Task: estimate the r²SCAN+D3(BJ) result for an atomically thin sheet of monoclinic ordered Hf$_{0.5}$Ti$_{0.5}$SeTe (space group No. 8) (1-layer).
Answer: avg. NN distance r$_{NN}$ 2.657 angstrom, thickness between the outermost atoms 3.531 angstrom, lattice parameter a 3.765 angstrom and b 6.534 angstrom

Q: What does HISS give for a (11-20)-oriented film of In$_2$CoNiSb$_2$ (roughly 9 Å in thickness, corresponding to a {110} face of the cubic parent)?
A: The E$_{vac}$ − E$_F$ is 4.70 eV.

Q: What does PBE0 give for monoclinic Al$_3$Ga$_3$NP$_3$As$_2$ (space group No. 6) (remark: doubtful: it includes the strain energy of another functional's geometry)?
A: The ΔH$_{mix}$ relative to Ga$_6$NP$_3$As$_2$ (Pm) and Al$_6$NP$_3$As$_2$ (Pm) is 12.49 meV per atom.

Q: What does HSE06 give for Sb substituting for Sn in Sr4SnO6 (space group R-3c) (1 in 4) (remark: doubtful: the cell isn't fully relaxed)?
A: The calculated maximum bandgap in the neighbourhood of the Fermi energy is 3.362 eV, the calculated energy gap between occupied and unoccupied states is 0.639 eV, the net μ$_{spin}$ per cell is 1 μB and the maximum spin magnetic moment on a single atom is 0.196 μB.

Task: estimate the r2SCAN result for vanadium replacing Hf in monoclinic Ba$_2$HfTe$_4$ (space group No. 11) (1 out of 4) (remark: doubtful).
Answer: b 7.730 angstrom, lattice constant c 9.764 angstrom and per-atom volume change ΔV/V$_0$ -1.900 %

Q: What does PBEsol give for the monoclinic Ca$_3$Co$_4$Ga$_2$(010) surface (space group No. 12) (film 8.2 angstroms in thickness)?
A: The E$_{surf}$ is 1.36 J/m^2.

Task: estimate the r2SCAN result for neutral Vac$_{V}$ (next to 13 V and 1 Zn) in rhombohedral V$_7$Zn (space group No. 166) (32-atom supercell).
Answer: average outward movement of the atoms coordinating the defect site -0.037 angstrom and largest displacement of a host atom 0.346 angstrom

Task: estimate the PBEsol result for the monoclinic FePdNi$_4$(100) surface (space group No. 12) (film 7.5 angstroms in thickness).
Answer: E$_{surf}$ 2.58 J/m^2

Q: What does PET-OMat-S+D3(BJ) (machine-learned potential) give for a neutral Cu interstitial in wurtzite ZnS (space group P63mc) (36-atom cell, S-rich)?
A: The E$_{form}$ is 2.11 eV.

Task: estimate the PBEsol result for rhombohedral InNiF$_6$ (space group No. 148) (remark: doubtful).
Answer: heat of formation -1.99 eV atom⁻¹

Task: estimate the PET-MAD-S 1.6 (machine-learned potential) result for the tetragonal K$_4$AgCl$_5$(100) surface (space group No. 79) (film 4.8 angstroms in thickness).
Answer: E$_{surf}$ 0.21 J/m^2

Task: estimate the PET-OMAD-S+D3(BJ) (machine-learned potential) result for neutral V$_{Sc}$ (site 3 of 3) in triclinic ScSbSeTe$_2$ (space group No. 1) (vs. pure elements, 30 atoms/cell) (remark: doubtful: the cell, or its vacuum, may be too small for this result).
Answer: E$_{form}$ 4.54 eV